Relaxed structures from a DFT study of Al on Cd's site at the Te core of the Frank partial of interstitial type in CdTe (F-43m)

They can include metastable forms and reference structures, such as a clean host or a free molecule. Learned potentials proposed many of the starting structures, and made any amorphous part.

The defect in the dipole's cell (AlCd311Te312, charge -1), relaxed in r2SCAN:
624
Lattice="24.1519 -24.6526 0.0031 23.9229 24.6526 -0.1369 0 0 18.5481" pbc="T T T"
Te 33.533 3.313 -0.059
Cd 35.86 5.028 -0.057
Te 28.029 7.079 -0.077
Cd 22.58 8.013 -0.065
Cd 30.707 8.093 -0.104
Te 22.671 10.866 -0.089
Cd 17.432 12.229 -0.065
Cd 30.634 -14.776 -0.029
Te 14.689 -12.565 0
Te 30.628 -11.952 -0.024
Te 22.632 -11.831 -0.02
Cd 17.242 -11.268 -0.013
Cd 33.391 -11.324 -0.014
Cd 25.303 -10.859 -0.028
Te 33.347 -8.47 -0.014
Te 17.346 -8.421 0.003
Cd 12.041 -8.224 0.037
Te 25.326 -8.016 -0.012
Cd 36.127 -7.925 -0.002
Cd 19.917 -7.166 0.003
Cd 28.03 -7.116 -0.017
Te 12.2 -5.395 0.021
Te 36.079 -5.047 0.038
Te 19.931 -4.305 0.017
Te 28.08 -4.263 -0.007
Cd 30.82 -3.427 -0.005
Cd 22.605 -3.314 0.005
Te 22.569 -0.456 0.002
Te 30.83 -0.541 0.023
Cd 33.558 0.353 -0.003
Cd 25.293 0.453 -0.003
Te 25.282 3.306 -0.029
Te 16.994 3.368 0.038
Cd 28.008 4.222 -0.039
Cd 19.73 4.259 -0.015
Te 19.858 7.148 -0.045
Te 11.847 8.765 -0.032
Cd 14.701 8.831 -0.012
Te 14.652 11.708 -0.026
Cd 11.8 6.029 0.111
Cd 14.48 -3.602 0.154
Cd 16.806 0.372 0.192
Te 14.159 -0.753 0.33
Cd 37.759 1.977 1.078
Te 8.065 1.511 1.824
Cd 40.503 -1.37 1.98
Te 12.926 4.393 2.003
Te 43.126 -2.332 2.085
Cd 8.22 -1.276 2.109
Cd 5.388 2.369 2.113
Cd 45.553 2.392 2.11
Cd 39.972 5.747 2.145
Cd 24.136 23.235 2.117
Te 24.265 -23.246 2.248
Te 40.237 -5.791 2.182
Cd 42.993 -5.138 2.156
Te 40.376 1.414 2.18
Te 37.405 4.504 2.241
Te 5.093 5.191 2.22
Cd 7.762 6.044 2.24
Te 32.091 7.169 2.215
Cd 26.651 8.007 2.241
Cd 34.556 8.655 2.161
Te 26.715 10.856 2.214
Te 34.68 11.497 2.182
Cd 21.39 11.888 2.235
Cd 29.382 11.873 2.198
Te 21.416 14.723 2.2
Te 29.434 14.721 2.179
Cd 24.109 15.612 2.187
Cd 32.021 15.924 2.183
Cd 16.079 16.045 2.223
Te 24.111 18.442 2.152
Cd 26.768 19.418 2.159
Te 21.412 -19.445 2.279
Cd 24.04 -18.43 2.27
Te 16.014 -16.09 2.307
Te 31.937 -15.787 2.271
Te 23.97 -15.602 2.283
Cd 18.608 -14.913 2.291
Cd 26.632 -14.647 2.275
Te 34.676 -12.333 2.327
Te 18.645 -12.079 2.306
Cd 13.291 -11.81 2.324
Te 26.629 -11.813 2.294
Cd 21.256 -10.934 2.299
Cd 29.331 -10.942 2.294
Te 37.418 -9.023 2.31
Te 21.294 -8.085 2.318
Te 29.35 -8.103 2.305
Cd 15.934 -7.578 2.298
Cd 32.097 -7.352 2.301
Cd 23.963 -7.087 2.309
Te 8.181 -5.916 2.292
Cd 10.78 -4.721 2.316
Te 16.006 -4.725 2.29
Te 32.123 -4.484 2.315
Te 24 -4.236 2.318
Cd 18.537 -3.403 2.346
Cd 26.707 -3.321 2.313
Te 2.843 -2.402 2.282
Te 26.712 -0.466 2.314
Cd 29.44 0.43 2.338
Cd 21.169 0.473 2.32
Te 21.136 3.335 2.31
Te 29.418 3.294 2.281
Cd 23.874 4.221 2.293
Cd 32.121 4.269 2.256
Cd 15.696 4.696 2.271
Te 23.946 7.074 2.258
Te 15.872 7.608 2.296
Cd 18.623 8.27 2.278
Te 18.659 11.124 2.258
Cd 13.331 12.763 2.295
Te 13.431 -8.978 2.36
Cd 34.907 -3.813 2.374
Te 34.871 -0.875 2.36
Te 18.475 -0.518 2.352
Cd 10.537 9.486 2.394
Al 12.948 -0.601 2.716
Te 10.768 -2.025 3.004
Cd 37.055 0.027 4.006
Te 12.128 1.589 3.955
Cd 9.376 2.125 4.219
Te 39.049 -2.04 4.306
Cd 11.773 5.446 4.315
Cd 44.399 -1.414 4.418
Te 4.087 1.429 4.448
Te 44.326 1.395 4.432
Te 22.872 22.245 4.432
Cd 25.596 -22.245 4.524
Cd 38.906 -4.823 4.501
Te 6.85 -2.231 4.473
Cd 41.672 2.273 4.532
Te 9.019 4.969 4.5
Te 41.405 5.071 4.473
Te 35.958 7.887 4.48
Cd 30.708 8.09 4.534
Cd 38.492 9.238 4.492
Te 30.747 10.959 4.518
Cd 25.37 11.798 4.535
Cd 33.286 12.282 4.507
Te 25.426 14.641 4.504
Te 17.363 15.009 4.542
Cd 28.089 15.644 4.5
Cd 20.11 15.71 4.517
Te 20.128 18.53 4.475
Te 28.115 18.48 4.465
Cd 22.814 19.416 4.472
Te 25.343 -19.419 4.572
Cd 20.096 -18.527 4.604
Cd 27.995 -18.472 4.557
Te 20.008 -15.714 4.614
Te 27.938 -15.642 4.581
Cd 30.627 -14.789 4.572
Cd 22.64 -14.66 4.603
Te 14.694 -12.575 4.641
Te 30.625 -11.963 4.606
Te 22.623 -11.826 4.623
Cd 17.24 -11.26 4.622
Cd 33.378 -11.296 4.638
Cd 25.294 -10.855 4.613
Te 9.482 -9.54 4.642
Te 33.342 -8.453 4.627
Te 17.329 -8.413 4.624
Te 25.322 -8.013 4.631
Cd 36.126 -7.928 4.635
Cd 19.909 -7.183 4.638
Cd 28.026 -7.112 4.625
Cd 6.803 -5.046 4.598
Te 19.945 -4.32 4.65
Te 28.077 -4.26 4.636
Cd 30.818 -3.429 4.634
Cd 22.614 -3.311 4.635
Cd 4.179 -1.395 4.567
Te 22.59 -0.454 4.633
Cd 17.027 0.392 4.648
Cd 33.556 0.352 4.639
Cd 25.309 0.453 4.633
Te 25.289 3.307 4.61
Te 33.532 3.312 4.58
Te 16.924 3.367 4.59
Cd 19.671 4.25 4.614
Cd 28.013 4.223 4.599
Cd 35.855 5.032 4.582
Te 19.857 7.139 4.595
Te 28.03 7.079 4.56
Cd 22.579 8.009 4.581
Te 11.84 8.293 4.625
Cd 14.638 8.755 4.615
Te 22.677 10.864 4.553
Te 14.584 11.626 4.615
Cd 17.366 12.173 4.574
Cd 12.038 -8.264 4.71
Te 12.153 -5.454 4.708
Te 36.077 -5.048 4.677
Cd 14.653 -4.082 4.677
Te 14.606 -1.227 4.724
Te 30.828 -0.542 4.664
Cd 37.74 1.981 5.683
Cd 12.216 -0.124 6.149
Cd 40.488 -1.373 6.626
Te 8.017 1.451 6.622
Te 43.109 -2.34 6.733
Cd 45.61 2.388 6.728
Cd 24.173 23.24 6.728
Te 24.329 -23.24 6.846
Te 40.227 -5.8 6.818
Cd 42.981 -5.145 6.795
Cd 8.153 -1.367 6.81
Te 40.343 1.409 6.827
Cd 5.372 2.389 6.768
Cd 39.961 5.751 6.787
Cd 7.825 6.042 6.817
Cd 34.556 8.648 6.806
Te 34.681 11.488 6.826
Cd 29.389 11.889 6.837
Te 21.406 14.702 6.832
Te 29.45 14.739 6.817
Cd 24.1 15.603 6.819
Cd 32.028 15.98 6.812
Te 24.125 18.435 6.783
Cd 26.785 19.421 6.777
Te 21.426 -19.449 6.913
Cd 24.054 -18.435 6.888
Te 31.931 -15.794 6.871
Te 23.976 -15.605 6.916
Cd 18.598 -14.905 6.931
Cd 26.641 -14.655 6.901
Te 34.68 -12.393 6.924
Te 18.634 -12.069 6.949
Te 26.626 -11.819 6.928
Cd 21.247 -10.929 6.943
Cd 29.327 -10.949 6.922
Te 37.409 -9.038 6.946
Te 29.347 -8.107 6.942
Cd 32.093 -7.346 6.947
Cd 23.952 -7.08 6.948
Te 8.203 -5.853 6.915
Te 2.884 -2.396 6.873
Cd 21.183 0.477 6.948
Te 21.125 3.34 6.929
Te 29.418 3.295 6.92
Cd 23.864 4.223 6.922
Cd 32.121 4.268 6.896
Te 37.399 4.497 6.879
Te 5.131 5.208 6.861
Te 23.953 7.076 6.898
Te 32.09 7.167 6.855
Te 15.809 7.487 6.926
Cd 26.657 8.013 6.879
Cd 18.563 8.214 6.907
Cd 10.544 9.414 6.902
Te 26.723 10.862 6.853
Te 18.626 11.076 6.888
Cd 21.358 11.863 6.864
Cd 13.324 12.75 6.938
Cd 16.069 16.037 6.858
Te 16.006 -16.085 6.954
Cd 13.299 -11.84 6.974
Te 13.456 -9.012 7.016
Te 21.282 -8.079 6.963
Cd 15.969 -7.641 6.982
Te 16.08 -4.795 6.999
Cd 10.76 -4.497 6.95
Te 32.122 -4.479 6.956
Te 23.989 -4.229 6.963
Cd 34.908 -3.806 7.012
Cd 18.567 -3.377 6.967
Cd 26.698 -3.319 6.954
Te 34.881 -0.866 7
Te 18.493 -0.497 6.962
Te 26.708 -0.463 6.961
Cd 29.436 0.43 6.978
Te 12.886 4.484 6.984
Cd 15.782 4.527 6.974
Te 10.728 -1.823 7.716
Te 12.365 2.021 8.196
Cd 37.051 0.034 8.673
Cd 9.576 2.376 8.784
Te 14.567 -1.001 8.947
Te 39.038 -2.046 8.951
Cd 44.423 -1.418 9.044
Te 44.344 1.392 9.037
Te 22.902 22.252 9.049
Cd 38.903 -4.831 9.141
Te 4.072 1.43 9.097
Cd 41.692 2.276 9.145
Te 41.414 5.072 9.103
Te 35.96 7.882 9.123
Cd 38.49 9.242 9.145
Cd 33.289 12.313 9.139
Te 25.42 14.638 9.139
Cd 28.083 15.638 9.131
Cd 20.125 15.719 9.15
Te 20.14 18.537 9.106
Te 28.104 18.473 9.1
Cd 22.827 19.424 9.096
Cd 25.585 -22.241 9.169
Te 25.342 -19.416 9.202
Cd 20.102 -18.518 9.23
Cd 27.992 -18.466 9.173
Te 27.947 -15.638 9.212
Cd 30.643 -14.8 9.19
Cd 22.639 -14.66 9.232
Te 30.627 -11.972 9.229
Cd 33.388 -11.337 9.238
Cd 25.291 -10.853 9.244
Cd 6.797 -5.075 9.232
Cd 14.628 -3.854 9.237
Te 6.77 -2.262 9.166
Cd 4.111 -1.393 9.213
Te 25.283 3.31 9.242
Te 33.531 3.311 9.22
Cd 28.008 4.226 9.234
Cd 35.858 5.025 9.224
Te 9.088 5.142 9.151
Te 19.853 7.143 9.228
Te 28.032 7.083 9.198
Cd 22.574 8.013 9.211
Cd 30.709 8.099 9.172
Cd 14.681 8.77 9.246
Te 22.669 10.867 9.185
Te 30.755 10.97 9.154
Te 14.62 11.649 9.246
Cd 25.363 11.796 9.168
Cd 17.397 12.193 9.206
Te 17.378 15.025 9.175
Te 20.004 -15.704 9.252
Te 14.691 -12.572 9.305
Te 22.62 -11.824 9.261
Cd 17.245 -11.278 9.285
Te 9.497 -9.505 9.262
Te 33.343 -8.483 9.252
Te 17.348 -8.432 9.316
Cd 12.045 -8.184 9.31
Te 25.314 -8.009 9.268
Cd 36.121 -7.935 9.271
Cd 19.912 -7.163 9.287
Cd 28.018 -7.11 9.257
Te 12.171 -5.366 9.298
Te 36.073 -5.056 9.312
Te 19.929 -4.299 9.307
Te 28.07 -4.258 9.275
Cd 30.811 -3.423 9.271
Cd 22.604 -3.305 9.287
Te 30.822 -0.538 9.305
Te 22.574 -0.446 9.284
Cd 17.038 0.348 9.311
Cd 33.552 0.35 9.276
Cd 25.297 0.455 9.279
Te 16.974 3.341 9.299
Cd 19.699 4.257 9.253
Te 11.854 8.51 9.258
Cd 11.856 5.724 9.425
Cd 37.757 1.974 10.357
Te 8.135 1.549 11.188
Cd 40.503 -1.372 11.251
Cd 42.992 -5.142 11.427
Te 43.125 -2.337 11.359
Cd 8.064 -1.239 11.431
Cd 5.435 2.387 11.371
Cd 45.575 2.39 11.356
Cd 39.976 5.745 11.422
Cd 34.556 8.666 11.438
Te 29.452 14.74 11.449
Cd 32.038 15.959 11.446
Te 24.12 18.441 11.418
Cd 26.777 19.423 11.41
Cd 24.157 23.234 11.377
Te 24.29 -23.247 11.467
Te 21.423 -19.448 11.542
Cd 24.052 -18.434 11.519
Te 31.934 -15.768 11.512
Te 23.975 -15.605 11.545
Cd 26.636 -14.649 11.522
Cd 29.331 -10.944 11.541
Te 8.21 -5.868 11.55
Te 40.237 -5.796 11.453
Te 2.871 -2.395 11.537
Cd 13.622 -1.059 11.471
Te 40.378 1.412 11.452
Te 12.858 4.191 11.527
Cd 32.118 4.272 11.532
Te 37.409 4.503 11.519
Te 5.092 5.2 11.495
Cd 7.756 6.066 11.451
Te 23.948 7.077 11.532
Te 32.093 7.173 11.49
Cd 26.653 8.013 11.515
Cd 18.586 8.237 11.545
Te 26.721 10.863 11.486
Te 18.641 11.096 11.527
Te 34.682 11.511 11.457
Cd 21.371 11.876 11.504
Cd 29.388 11.888 11.471
Te 21.412 14.712 11.471
Cd 24.105 15.609 11.456
Cd 16.077 16.041 11.492
Te 16.021 -16.091 11.592
Cd 18.608 -14.896 11.58
Te 34.679 -12.343 11.573
Te 18.639 -12.06 11.616
Cd 13.284 -11.772 11.612
Te 26.63 -11.815 11.556
Cd 21.252 -10.92 11.583
Te 37.417 -9.03 11.582
Te 21.28 -8.07 11.612
Te 29.349 -8.104 11.568
Cd 15.928 -7.561 11.603
Cd 32.095 -7.348 11.561
Cd 23.953 -7.078 11.593
Te 15.984 -4.705 11.605
Cd 10.793 -4.619 11.631
Te 32.121 -4.482 11.585
Te 23.98 -4.226 11.611
Cd 34.907 -3.814 11.647
Cd 18.523 -3.39 11.629
Cd 26.692 -3.319 11.596
Te 34.87 -0.875 11.636
Te 18.468 -0.502 11.648
Te 26.694 -0.463 11.608
Cd 29.426 0.43 11.62
Cd 21.168 0.474 11.608
Te 21.134 3.338 11.572
Te 29.415 3.295 11.556
Cd 23.871 4.224 11.561
Cd 15.631 4.611 11.559
Te 15.839 7.538 11.565
Cd 10.543 9.478 11.584
Cd 13.333 12.756 11.563
Te 13.414 -8.937 11.652
Te 10.86 -1.787 11.83
Cd 37.055 0.028 13.281
Te 39.052 -2.037 13.579
Cd 44.412 -1.414 13.682
Te 4.054 1.442 13.68
Te 44.342 1.395 13.682
Cd 9.024 2.37 13.707
Te 41.416 5.067 13.744
Cd 11.778 5.583 13.671
Te 20.137 18.537 13.745
Te 28.103 18.478 13.731
Cd 22.824 19.423 13.735
Te 22.889 22.251 13.695
Cd 25.558 -22.246 13.768
Te 25.326 -19.419 13.839
Cd 27.966 -18.451 13.809
Te 27.93 -15.626 13.842
Cd 30.615 -14.766 13.805
Cd 38.911 -4.82 13.772
Te 6.852 -2.251 13.791
Cd 4.174 -1.378 13.837
Cd 41.687 2.27 13.795
Te 8.985 5.179 13.818
Te 28.03 7.08 13.833
Te 35.962 7.896 13.754
Cd 30.707 8.098 13.807
Cd 38.494 9.256 13.767
Te 22.677 10.868 13.822
Te 30.754 10.97 13.79
Cd 25.37 11.799 13.805
Cd 17.381 12.186 13.841
Cd 33.29 12.31 13.777
Te 25.425 14.642 13.775
Te 17.373 15.02 13.813
Cd 28.09 15.64 13.766
Cd 20.12 15.718 13.787
Cd 20.106 -18.53 13.867
Te 20.021 -15.718 13.886
Cd 22.652 -14.661 13.87
Te 14.698 -12.554 13.916
Te 30.623 -11.942 13.862
Te 22.634 -11.827 13.893
Cd 33.376 -11.276 13.871
Cd 17.229 -11.2 13.923
Cd 25.306 -10.858 13.882
Te 9.494 -9.504 13.909
Te 33.345 -8.437 13.886
Te 25.329 -8.015 13.901
Cd 36.132 -7.922 13.905
Cd 19.89 -7.157 13.929
Cd 28.033 -7.117 13.895
Cd 6.793 -5.077 13.85
Te 36.082 -5.043 13.949
Te 28.078 -4.264 13.908
Cd 30.819 -3.43 13.906
Cd 22.58 -3.302 13.927
Te 30.826 -0.542 13.938
Cd 25.267 0.449 13.925
Cd 33.554 0.355 13.912
Te 25.282 3.304 13.881
Te 33.534 3.316 13.853
Te 16.955 3.38 13.88
Cd 28.008 4.222 13.872
Cd 19.703 4.263 13.885
Cd 35.858 5.04 13.856
Te 19.855 7.148 13.869
Cd 22.58 8.014 13.852
Te 11.832 8.41 13.884
Cd 14.648 8.778 13.86
Te 14.599 11.647 13.887
Te 17.292 -8.346 13.962
Cd 12.018 -8.138 13.974
Te 12.117 -5.307 14.029
Te 19.899 -4.292 13.963
Cd 14.66 -3.937 13.99
Te 22.534 -0.445 13.954
Cd 17.058 0.417 13.979
Te 14.562 -1.081 14.058
Te 11.756 1.766 14.174
Cd 11.516 -1.074 14.451
Cd 37.751 1.983 14.953
Cd 40.496 -1.37 15.895
Te 43.121 -2.329 16
Te 7.728 1.406 15.977
Cd 45.595 2.383 15.995
Cd 26.781 19.422 16.048
Cd 24.177 23.244 15.999
Te 24.316 -23.236 16.109
Te 40.239 -5.784 16.09
Cd 42.994 -5.134 16.065
Te 2.891 -2.393 16.142
Te 40.356 1.412 16.093
Cd 5.123 2.434 16.084
Te 37.406 4.499 16.148
Cd 39.969 5.75 16.055
Cd 7.71 6.164 16.112
Te 32.092 7.172 16.125
Cd 34.557 8.662 16.074
Cd 10.499 9.522 16.131
Te 26.719 10.857 16.124
Te 34.684 11.506 16.092
Cd 21.373 11.874 16.138
Cd 29.385 11.88 16.108
Te 21.413 14.712 16.105
Te 29.438 14.731 16.09
Cd 24.107 15.609 16.091
Cd 32.021 15.949 16.087
Cd 16.084 16.053 16.129
Te 24.122 18.442 16.054
Te 21.421 -19.454 16.184
Te 29.21 -19.405 16.152
Cd 24.044 -18.432 16.159
Te 16.014 -16.085 16.219
Te 31.893 -15.691 16.153
Te 23.983 -15.604 16.187
Cd 18.606 -14.905 16.197
Cd 26.648 -14.652 16.176
Te 34.679 -12.301 16.184
Te 18.645 -12.069 16.214
Cd 13.293 -11.791 16.229
Te 26.637 -11.817 16.2
Cd 29.339 -10.951 16.196
Cd 21.259 -10.929 16.213
Te 37.424 -9.012 16.219
Te 21.29 -8.08 16.23
Te 29.356 -8.108 16.213
Cd 32.101 -7.347 16.219
Cd 23.961 -7.085 16.218
Te 8.15 -5.879 16.199
Te 32.129 -4.479 16.226
Te 23.99 -4.234 16.231
Cd 26.699 -3.323 16.226
Cd 8.064 -1.414 16.194
Te 26.704 -0.467 16.23
Te 21.125 3.33 16.206
Te 29.417 3.294 16.192
Cd 23.866 4.214 16.197
Cd 32.12 4.272 16.167
Te 23.95 7.069 16.168
Te 15.813 7.546 16.202
Cd 26.654 8.007 16.151
Cd 18.587 8.239 16.186
Te 18.639 11.097 16.161
Cd 13.337 12.775 16.21
Te 13.444 -8.955 16.259
Cd 15.915 -7.481 16.301
Cd 10.665 -4.525 16.349
Cd 34.913 -3.803 16.284
Cd 18.494 -3.355 16.277
Te 34.886 -0.864 16.269
Cd 29.434 0.43 16.25
Cd 21.079 0.463 16.276
Cd 15.898 4.59 16.255
Te 12.985 4.805 16.29
Te 15.937 -4.619 16.409
Te 18.351 -0.472 16.378
Te 10.713 -1.78 16.948
Te 12.073 2.217 16.873
Cd 37.056 0.036 17.942
Cd 9.268 2.547 17.984
Te 39.046 -2.04 18.221
Cd 44.424 -1.412 18.318
Te 44.348 1.398 18.319
Te 22.905 22.262 18.321
Cd 38.909 -4.824 18.414
Te 3.955 1.421 18.426
Cd 41.693 2.274 18.42
Te 41.412 5.07 18.376
Te 9.077 5.291 18.404
Te 35.961 7.886 18.389
Cd 38.49 9.247 18.402
Te 30.751 10.964 18.427
Cd 25.365 11.79 18.441
Cd 33.288 12.299 18.412
Te 25.41 14.632 18.414
Cd 28.073 15.623 18.408
Cd 20.144 15.737 18.424
Te 28.064 18.456 18.382
Te 20.148 18.554 18.382
Cd 22.836 19.435 18.373
Cd 25.482 -22.232 18.474
Te 25.309 -19.407 18.489
Cd 20.102 -18.526 18.504
Cd 27.951 -18.443 18.486
Te 20.013 -15.713 18.516
Te 27.939 -15.621 18.504
Cd 22.647 -14.666 18.507
Te 9.486 -9.519 18.542
Cd 6.76 -5.128 18.534
Te 6.721 -2.314 18.51
Cd 4.074 -1.397 18.507
Te 17.395 15.056 18.45
